First-principles data

According to HSE06, Cd$_{5}$Zn$_{2}$Se$_{7}$ [R3m, rhombohedral] (+1.5% biaxial strain in the (0001) plane) has a calculated electronic band gap of 1.6 eV.
At the LDA level, Sr3Ta2O3S4 [P63] shows an atomic volume of 20 A^3/atom.